First-principles data

When the (11-20) surface of TiWC (P3m1) (7.5 Å film) is calculated with GGA-PBE, the mean nearest-neighbor separation is 2.068 Å, the slab thickness between the outermost nuclei is 6.024 Å and the shortest interatomic distance is 2.011 Å.
We ran GGA-PBEsol on Ga3SbS4 (I4/mmm, #139) and found that its N(E) within ~0.4 eV of E_F is 0.381 states/eV per atom.
When neutral Sb_Al (next to 3 As and 1 Sb) in Al2AsSb (R3m, #160) (vs. pure elements, 28 atoms/cell) is calculated with LDA (remark: doubtful: it includes the strain energy of another functional's geometry), the ΔE_f is 1.55 eV.
We ran GGA-PBE on a neutral K vacancy in KHgSb (P63/mmc) (24-atom cell) and found that its calculated highest occupied to lowest unoccupied eigenvalue gap is 0.000 eV.
When neutral V_Ge (site 1 of 2) in Ge3SiO8 (C2/m, #12) (48-atom host supercell) is calculated with HSE, the calculated largest gap near E_F is 2.257 eV, the calculated highest occupied to lowest unoccupied eigenvalue gap is 1.466 eV, the net magnetic moment of the simulation cell (spin only) is 4 Bohr magnetons and the largest local spin magnetic moment μ_spin is 0.667 Bohr magnetons.
When a two-dimensional structure of GaTe is calculated with GGA-PBEsol, the IP is 5.01 eV.
We ran GGA-PBEsol on Ga_Mg in MgTe (I4/mmm, #139) (+1.5% (001) epitaxial strain, dopant fraction 1/16) and found that its a-axis length is 4.239 Å, its c is 5.858 Å, its ⟨d⟩ from the doped site to its 6 NNs is 2.953 Å and its lattice volume change on a per-atom basis is -0.066 %.
We ran GGA-PBEsol on a ScIn2GaN4(11-20) slab (R-3m, #166) (8.0 Å slab) and found that its work function is 4.38 eV.
We ran GGA-PBEsol on neutral C_N (next to 6 Hf) in HfZrCN (R-3m, #166) (32-atom host supercell) and found that its N(E) within ~0.4 eV of E_F is 0.224 states/eV per atom.
When a Sn2Si3C4Ge(11-20) slab (P3m1, #156) (3.4 Å slab) is calculated with r²SCAN, the electron affinity χ is 3.81 eV.
We ran GGA-PBE on a Sr2HfZrO6(100) slab (I4/m, #87) (8.7 Å slab) and found that its IP is 5.85 eV.
When Zr_Ti in TiTaMo6 (P4/mmm, #123) (1 out of 4) is calculated with GGA-PBE, the a-axis length is 4.508 Å, the c is 6.378 Å, the ⟨d⟩ from the doped site to its 8 NNs is 2.787 Å and the lattice volume change on a per-atom basis is 0.980 %.